1. SrTlPS₄ in Pnma, No. 62: r2SCAN+rVV10 energy separation between the two highest valence bands 0.00 eV
2. C18H11BrCl2N2O in P-1: r2SCAN+rVV10 energy separation between the two highest valence bands 0.22 eV